amorphous In-Ga oxide (In:Ga = 2:1), O atom (bonded to 2 In and 1 Ga; 3.44 Å from the defect) at interstitial H (charge -1; as H on metal; nearest metals In at 1.9 Å, In at 1.9 Å, Ga at 2.3 Å, In at 3.2 Å and Ga at 3.3 Å) / HSE06 on r²SCAN geometries (remark: such values missed their lab check; a learned potential made the glass; usually not the lowest form at this charge) / ¹⁷O quadrupole coupling constant (C_Q): 4.86 MHz
α-cristobalite SiO2(101) slab bearing 4.9 single silanols (≡Si-OH) per square nanometer of surface, band of the O-H stretch of weakly hydrogen-bonded OH bonded to Si (the highest in wavenumber of 3 such; one mode per cell) at the reacting site after the step Hf-O-H* + HfCl4 → Hf-O-HfCl3* + HCl (earlier: HfCl4 binds at O-H and loses Cl as HCl, then H2O replaces the grafted group's Cl with OH, releasing HCl (three times)), in-plane cell area of 1.6 nm² / rev-vdW-DF2 (remark: such values missed their lab check in r2SCAN+rVV10; the product may have lower forms) / band position (harmonic approximation): 3600 cm⁻¹
glassy Sc2O3, one Kr atom, at one cell's bottleneck, in a ring of 5 Sc and 5 O atoms, centred 1.16 Å from the nearest atom of the undisturbed glass, closest contact Kr to O 2.52 Å / PBE0-D3(BJ) on r²SCAN+rVV10 geometries (remark: not checked against measurements; a learned potential made the glass; bonds of the glass change; a lower path may be missing) / percolation barrier for permeation through the glass, measured from the free gas: 5.12 eV / activation energy for diffusion, from the most stable site to the top of the easiest path through the glass: 3.93 eV
polar orthorhombic (Pca21) HfO2 with Al on 6.25% of the cation sites and V on 6.25% of the cation sites, unstressed, one Hf28Al2V2O64 SQS, uniform polarization inversion, SA-type oxygen displacement across the cation planes, Pbcm structure on the path / DFT (r2SCAN) (remark: not checked against measurements) / barrier height for polarization switching: 155.5 meV per formula unit / energy of the switched state relative to the initial state, with the dopant sites unchanged: -10.2 meV per formula unit / half the switched polarization along c: 93.3 μC cm⁻²
t-ZrO2 (101) slab in vacuum (P42/nmc, 6 cation layers), planes indexed in a 3.6 × 3.6 × 5.2 Å lattice, bare surfaces, 2 dysprosium replacing zirconium and 1 oxygen vacancy per 45 Å² cell, dopants in the middle of the film / r²SCAN on r²SCAN+rVV10 geometries (remark: not checked against measurements; the doped film is only metastable) / Dy solution energy with bixbyite Dy2O3 as the Dy source and monoclinic ZrO2 as the sink: -0.140 eV per Dy / unsigned change in vacuum-level step relative to the undoped film: 0.04 eV
a single Zn adatom on bare MgO(100) / r²SCAN+rVV10 / nearest-neighbor O distance at the saddle point of the minimum-barrier hop: 3.18 Å / height h at the TS of the most favorable hop, above the top atom of the clean surface: 2.82 Å / Bader charge at the saddle point of the lowest-barrier hop: -0.02 e / abs(m_s) of the adatom from Hirshfeld partitioning, saddle point of the lowest-barrier hop: 0.00 μB
Ge diffusion along the coincidence interface of Ir(111) with Ti-terminated TiN(111), matched at 16:13 surface cells, rotated by 13.9°, TiN strained by 0.8% and 0.8% / DFT (r2SCAN) (remark: this method missed its lab check; an idealized interface; metastable, as the host can rebuild around the defect) / energy difference between the substitutional Ge–vacancy pair on Ir sites and the most stable state of Ge there: 1.03 eV
O diffusion into the Al/Rh-terminated RhAl(110) surface, 1.3 O/nm², most stable surface site → most stable subsurface site within the top 2.15 Å / RPBE + harmonic transition-state theory on rescaled rev-vdW-DF2 geometries and vibrations (remark: not checked against measurements) / base-10 logarithm of the rate constant in s⁻¹ at 200 °C: -23.9 / base-10 logarithm of the rate constant in s⁻¹ at 300 °C: -17.5 / base-10 logarithm of the rate constant in s⁻¹ at 400 °C: -13.0
Ge (Fd-3m), ordered alloy with Ga on 1 of 16 Ge sites, neutral Ge15Ga cell of symmetry F-43m, in shear on (111) along [11-2], other stresses relaxed / DFT (r2SCAN) / shear-induced dilatation at 21% shear strain: -0.6 % / shear-induced dilatation at 24.5% shear strain: -1.0 % / shear-induced dilatation at 28% shear strain: -1.4 % / shear-induced dilatation at 31.5% shear strain: -1.9 % / shear-induced dilatation at 35% shear strain: -2.6 %
NbC (niobium(IV) carbide) (Fm-3m), tantalum substituting for niobium / PBEsol on r²SCAN geometries (remark: not checked against measurements; the ideal crystal is unstable in this method) / solution energy of Ta relative to bulk Ta and bulk Nb: -0.13 eV
solid Sc(C12H22NO2)3 (C12H22NO2 has SMILES CCC(C=C([O-])C(C)(C)C)=NCCOC), molecular crystal, sp. gr. P21/c, Z(primitive) = 4, assumed isotypic with the Er analogue / rev-vdW-DF2 / average Sc-O bond distance: 2.167 Å / average Sc-N bond distance: 2.385 Å / shortest intermolecular O···H distance: 2.41 Å / shortest intermolecular C···H distance: 2.73 Å / min. intermol. H-H dist.: 2.16 Å
N2 interstitial in amorphous Ga-Zn oxide with a cation ratio of Ga:Zn = 1:2, mean for sites next to voids, Fermi energy at the conduction band edge, with respect to gaseous N2 / DFT (r2SCAN) (remark: a learned potential made the glass; not checked against measurements; without dispersion) / defect formation energy, q = 0: 0.26 eV
3R-molybdenum(IV) sulfide (R3m), lead substituting for molybdenum / DD-RSH-CAM / shortest Pb–S separation, defect charge 0: 2.60 Å / Pb displacement from the ideal lattice site, charge state 0: 0.05 Å / shortest Pb–S separation, defect charge -1: 2.60 Å / Pb displacement from the ideal lattice site, charge state -1: 0.05 Å / shortest Pb–S separation, defect charge -2: 2.60 Å / Pb displacement from the ideal lattice site, charge state -2: 0.02 Å
F–Si(100)(2×1) with one Si–F bond per dimer atom, C atom (in C8H24N4Ta; bonded to 3 H and N; one of 8 alike) of reacted Ta(NMe2)5 (split into C8H24FN4Ta (with F from the slab, with no bond to the surface) and C2H6N (on Si)), areal coverage of 0.85 per square nanometer / r²SCAN ΔSCF on r²SCAN+rVV10 geometries (remark: not checked against measurements; other products may be lower) / shift of the C 1s binding energy relative to C bonded to 3 H and N in gaseous Ta(NMe2)5: 0.38 eV / initial-state part of the C 1s shift (relative to C bonded to 3 H and N in gaseous Ta(NMe2)5): 1.23 eV / final-state (screening) part of the C 1s shift (relative to C bonded to 3 H and N in gaseous Ta(NMe2)5): -0.85 eV
SiO2 on Si0.75Ge0.25(110) pseudomorphic to Si, Si dangling bond (backed by three Si, a centre of the Pb family) near the interface, 0.9 Å into the Si0.75Ge0.25 from interface 1, total charge 0, reaction: Si-H → bare Si + H on a nearby anion / RPBE + transition-state theory with a kT/h prefactor (remark: one path at one site in one model; the same calculation in HSE06 missed its lab check) / log10(k_forward [s⁻¹]), ZPE included, at 125 °C: -10.5 / log10(k_forward [s⁻¹]), ZPE included, at 400 °C: -0.7
wurtzite AlN (P63mc), Hf on Al's site next to Si on Al's site, charge +1, spin 1/2, about C1 symmetry, nucleus: Al with 4 N at 1.86 to 1.89 Å, 3.18 Å from the atom with the most spin / hybrid DFT (HSE06) (remark: sensitive to the k-mesh; the isotropic part lacks core polarization) / smallest-magnitude principal value of the ²⁷Al hyperfine tensor: 30.4 MHz / intermediate-magnitude principal component of A(²⁷Al): 30.7 MHz / largest-magnitude principal value of the ²⁷Al hyperfine tensor: 37.1 MHz
rutile titanium(IV) oxide, titanium-site vacancy, total spin moment of 1 μB in the -1 charge state and 0 μB in the -2 charge state, with a metastable structure in the -2 charge state / HSE06 + one-dimensional multiphonon theory (remark: one charge is never the lowest (negative U); depends on the cell's size; other routes probably dominate; such values missed their lab check badly, and real capture can be far faster) / electron capture cross section by direct multiphonon emission at 300 K for the defect in charge state -1: 1.1e-16 cm² / electron capture cross section by direct multiphonon emission at 150 K for the defect in charge state -1: 1.6e-16 cm² / electron capture cross section by direct multiphonon emission at 450 K for the defect in charge state -1: 8.9e-17 cm² / electron capture coefficient C_n at 300 K by direct multiphonon capture, initial charge state -1: 1.4e-09 cm³/s / local Arrhenius activation energy of the electron-capture cross-section σ_n at about 300 K, trap charge -1 before capture: -0.01 eV
a Ga vacancy near the interface of pseudomorphic Al0.5Ga0.5N on GaN(0001), 1.6 Å into the GaN from interface 2, the N face, (000-1), of GaN against Al0.5Ga0.5N, at a site bonded to 4 N / DFT (r2SCAN) (remark: one site in one model; a metastable level in HSE06; the defect moves or rebonds away from this site; not converged with the cell's size; the same calculation in HSE06 missed its lab check) / (+3/+2) charge transition level above the VBM of GaN: 0.43 eV
distorted form of the adsorbate-free c-TaN(100) surface, Si atom (bonded to 4 Cl, and to Ta of the surface) of intact adsorbed SiCl4, areal coverage of 0.65 per square nanometer / r²SCAN+rVV10 (remark: the thin slab distorts; the surface is metastable, as it has a lower form; partly dissociated, with a bond stretched by over 18%; at best metastable, as a reacted form is lower) / shortest Si–Cl bond: 2.07 Å / Si-Cl bond length (max): 2.50 Å / distance from adsorbate Si to the bonded surface Ta atom: 2.80 Å / height along the surface normal, measured from the adsorbate-free slab's topmost heavy atom: 1.9 Å
N2H4* → 2 NH2* on Ir(100) / rev-vdW-DF2 / length of the breaking N-N bond at the TS: 1.86 Å / ν_imag of the transition state (magnitude, slab frozen): 328 cm⁻¹ / net atomic Bader charges summed over the adsorbate in the transition state: 0.04 e / ΔZPE‡ (forward): -0.10 eV
a shorted capacitor of wurtzite AlN (0001) between Pt(111) electrodes, 8 cation planes thick, fcc Pt strained to fit the film, abrupt single-domain model, with 1 N added for each outermost cation at its top interface, polarized away from the top interface, at the interface that the polarization points away from / r²SCAN+rVV10 (remark: not checked against measurements; an electrode reconstructed) / areal density of N-N bonds: 8.0 per nm² / shortest length of N-N bonds: 1.12 Å / mean length of N-N bonds: 1.19 Å
Ni2Si (dinickel silicide) (Pnma), niobium diffusion by exchange with a vacancy, replacing nickel, paired with a nickel vacancy, b the shortest and c the longest axis / RPBE on r²SCAN geometries (remark: the same calculation in r2SCAN missed its lab check) / Q at fixed vacancy concentration: 1.42 eV
amorphous indium gallium zinc oxide with an atomic ratio of In:Ga:Zn = 5:1:6, O atom (bonded to 4 Zn at 1.88 to 2.26 Å), defect-free quenched configuration #5 / LAK on r²SCAN geometries (remark: such values missed their lab check; a learned potential made the glass) / ¹⁷O quadrupole coupling constant (C_Q): 2.31 MHz
C (Fd-3m), As on C's site next to Be on C's site, in its lowest form at each charge / DFT (r2SCAN) / relaxation volume in charge state 0: 13.1 Å3 / biaxial strain coefficient of the formation energy, (001) plane, tensile strain positive, charge state q = 0: -657 meV/% / strain sensitivity of the defect formation energy under [110] uniaxial tensile stress, signed minimum over orientations (q = 0): -396 meV/% / rate of change of the formation energy with uniaxial-stress tensile strain along [110], q = 0, highest value over orientations: -252 meV/%
the aqueous reaction HF + C6H8O3Si (SMILES O[Si](O)(O)c1ccccc1) → SiF(OH)3 + C6H6 (SMILES c1ccccc1), undissociated molecules at 1 mol/L in pure water, no explicit solvent / PBE0-D3(BJ)/SMD//B3LYP-D4 (remark: checked against only a few measurements; the continuum hydrates HF too weakly) / Gibbs free energy of reaction at 25 °C: -136.5 kJ/mol
hydroxylated monoclinic HfO2(001), with 7.6 bridging OH per nm², surface Hf atom (bonded to 6 O, and to Cl of the adsorbate; 1.1 Å below the adsorbate-free surface's top heavy atom; Hf-O 2.04 to 2.22 Å, Hf-adsorbate Cl 2.73 Å) beside intact adsorbed SiCl4, coverage 0.95 per nm² / HSE06 ΔSCF on r²SCAN+rVV10 geometries (remark: its lab check passed, but had no case like this; less sure for a transition metal in a compound) / E_B(Hf 4f7/2) − E_B(substrate Hf 4f7/2): 0.52 eV
the gas-phase protolysis W(NH2)Cl5 + NH3 → W(NH2)2Cl4 + HCl / ωB97X-D3(BJ) / ΔS_rxn at 298 K and 1 bar: -16.2 J/(mol K) / ZPE correction to ΔH_rxn: -4.8 kJ/mol
(100) face of TiN with no adsorbed species, one impact of a neutral 25 eV Cl atom, incident along the normal, aimed at a point 0.1 Å from the highest Ti atom, on a line that passes 0.10 Å from Ti 0.2 Å below the top and 0.10 Å from N 2.2 Å below the top, slab at 0 K / r²SCAN molecular dynamics (remark: one trajectory, not a mean) / end-of-run kinetic energy of the non-escaping atoms at t = 228 fs: 8.50 eV / ΔE_pot at end of run (228 fs): 8.07 eV / energy transferred to the surrounding solid, modelled by damping, over the full 228 fs trajectory: 6.65 eV
reaction SiHCl3* → SiHCl2* + Cl* on Si-terminated ZrSi2(021) (axes c < a < b) / RPBE//rev-vdW-DF2 (remark: the saddle is mainly another motion than the bond's breaking) / transition-state energy referenced to the vapor-phase reactant: 0.84 eV
α-Ga2O3 (R-3c) doped with Sn on 3.12% of the Ga sites (1.3×10²¹ cm⁻³), neutral dopants in a periodic supercell, undoped r2SCAN lattice parameters, without SOC / TASK on r²SCAN geometries (remark: not checked against measurements) / valence-band shift ΔE_v relative to the undoped crystal, aligned at the host cores: -0.053 eV / fraction of spectral weight preserved at the valence band edge: 98 % / fraction of the valence band edge state on tin: 0.1 % / dopant-induced CB edge shift (host-core reference): -0.165 eV / spectral weight P_Km(k) of the conduction band edge state: 98 % / tin character of the conduction band edge: 4.7 %
substitutional Sn on the Hf site in amorphous Hf41Si11N48, mean across local environments, one per site / DFT (r2SCAN) (remark: not checked against measurements; a learned potential made the glass; some hops differ from the host atom's; sites were chosen for an easy hop of the host's atom) / vacancy binding energy, E_b, with a neighbouring Hf vacancy (positive if attractive): 0.19 eV
hydroxyl-terminated α-Al2O3(0001), 15.3 bridging OH per nm², reaction O-H* + Si(OEt)4 → O-Si(OEt)3* + EtOH (first ligand exchange), A = 1.37 nm² per surface cell / transition-state theory on HSE06-D3(BJ)//r²SCAN+rVV10 (remark: r2SCAN+rVV10 missed its lab check on barriers; a lower path may exist) / log₁₀ of the first-order rate constant for reaction from the adsorbed state, in s⁻¹, at 100 °C: 0.4 / log₁₀ of the first-order rate constant for reaction from the adsorbed state, in s⁻¹, at 200 °C: 3.0 / log₁₀ of the first-order rate constant for reaction from the adsorbed state, in s⁻¹, at 300 °C: 4.7 / log₁₀ of the first-order rate constant for reaction from the adsorbed state, in s⁻¹, at 400 °C: 5.9